Computed values

adsorbed ZrI₄ on alpha-cristobalite SiO₂(101), 4.9 single SiOH/nm², coverage 0.61 per nm², intact by r2SCAN+rVV10 → surface distortion energy 0.19 eV, adsorbate distortion energy 0.35 eV, interaction energy between the deformed adsorbate and the deformed surface -1.58 eV, adsorption energy contribution from nonlocal vdW correlation -0.45 eV, zero-point energy change upon adsorption (ΔZPE) 0.01 eV, maximum harmonic frequency of the adsorbate 243 1/cm